Q: What does HSE06 on r2SCAN geometries give for the undissociated screw dislocation in InP in #216 (Burgers vector 1/2⟨110⟩, line along ⟨110⟩, core structure: shuffle set, in the middle of a six-membered ring, dipole array with cores 20 Å apart) (remark: this method missed its lab check)?
A: The highest filled level above the bulk valence band (with a bulk gap of 1.36 eV) is 0.16 eV and the lowest empty level above the bulk valence band (with a bulk gap of 1.36 eV) is 1.15 eV.